First-principles data

Formula	Symmetry	Theory	Energy of mixing from Ba2CuO3 and Sr2CuO3 in the Immm structure [meV/atom]
Ba3SrCu2O6	C2, no. 5	r2SCAN	14.85